[r2SCAN+rVV10] SnGe2TeSe2 [Cmc21]: Vzz(Te) = -2.75 ×10²¹ V/m², quadrupole asymmetry parameter for tellurium = 0.77, Vzz(Se) = 7.26 ×10²¹ V/m², quadrupole asymmetry parameter for selenium = 0.35